Computed values

RuLaC2 [P4_1, #76] | PBEsol | formation energy -0.2 eV per atom
Pd3CoY2 [R-3m, #166] | PBEsol | formation energy -0.6 eV per atom
ScGe3 [Cmcm, #63] | r2SCAN | formation energy -0.4 eV per atom
NbTa3Y4O16 [C2, #5] | LDA (remark: doubtful: it includes the strain energy of another functional's geometry) | formation energy -3.7 eV per atom
BiYTl2S4 [P2/m, #10] | PBEsol | formation energy -1.0 eV per atom
SnGe2Si13 [P-42m] | SG4 | formation energy 0.0 eV per atom
HgSrBaSi [F-43m, #216] | BEEF-vdW | formation energy -0.4 eV per atom
NiAg2W3 [P4/mmm, #123] | r2SCAN | formation energy 0.5 eV per atom